1. Sc2InN3 [Pmmn], (010) surface, 6.8 Å film: GGA-PBEsol electron affinity (EA) 2.89 eV